Calculated properties

Compound; Space group; System; Functional; Result
anti-CdCl2-type Cs₂O; R-3m, No. 166; K incorporated on the Cs sublattice (K_Cs), in the growth that favours it most; r2SCAN+rVV10 with HSE06 band edges; "charge-state 0 formation energy (EF at the VB maximum) 0.23 eV; charge-state -1 formation energy (EF at the VB maximum) 2.50 eV; charge-state -2 formation energy (EF at the VB maximum) 5.55 eV"
RuGa3; P42/mnm; neutral Ru vacancy, Ru-rich; r²SCAN; formation energy E_f 3.5 eV